First-principles data

Crystal, Symmetry, Case, Method, Remark, Highest Γ-point phonon frequency [cm^-1]
Lu2AgTl, Fm-3m, at 6 GPa, r2SCAN meta-GGA, "doubtful: the pseudopotential, basis or grid may have caused an error; without LO-TO splitting", 115